Computed values

Crystal & Symmetry & Case & Functional & Result & experiment \\
\hline
TaCuGa & Cmcm & - & r²SCAN & G-modulus 111 GPa; elastic modulus (E) 280 GPa & - \\
Pt6GaGe(101) surface & I-42m, No. 121 & - & BEEF-vdW, on RPBE's structures & E_ads(O) from BEEF-vdW 1.17 eV; CO adsorption energy (BEEF-vdW) -1.56 eV; oxygen adsorption energy minus CO adsorption energy calculated with the BEEF-vdW functional 2.73 eV & - \\
Ca2Sn & Pnma & - & r²SCAN & calculated density 3.45 g/cm³; signed distance to the hull of all other phases (positive above) -64 meV atom⁻¹; E_coh 3.23 eV/atom & density = 3.47 g/cm³ (single crystal, 273 K) \\
Hg2CdTeSe2 & Imm2 & - & r2SCAN+rVV10 & theoretical band gap 0.00 eV & - \\
BaCu2In5 & Immm, No. 71 & - & r²SCAN & magnetic moment 0.00 Bohr magnetons per atom & - \\
CdZn3Se4 & I-42m, No. 121 & - & r2SCAN+rVV10 & V/N 23.8 A^3/atom & - \\
Sr2Sn & Pnma & temperature: 300 & r²SCAN & lattice thermal conductivity along the c axis at 300 K (BTE, r2SCAN) 1.06 W/m·K & - \\
SrGe4O9(10-10) surface & P321, No. 150 & atoms: as cut & r²SCAN & ionization potential (semilocal DFT) 7.16 eV; EA (semi-local DFT) 3.10 eV & - \\
Cu3Ga3Te4Se2(510) surface & C2, No. 5 & - & r2SCAN+rVV10 & surface energy σ 0.55 J m⁻² & - \\
Zr8Pd3In(110) surface & P4/mmm, No. 123 & - & r²SCAN & work function φ 3.88 eV & - \\
Ruddlesden-Popper Sr2HfO4 & I4/mmm, No. 139 & - & evGW0 from r2SCAN & evGW0 direct band gap 6.39 eV & - \\
A15 Nb3Pt(210) surface & Pm-3n, No. 223 & - & PBEsol & surface energy σ 2.73 J m⁻² & - \\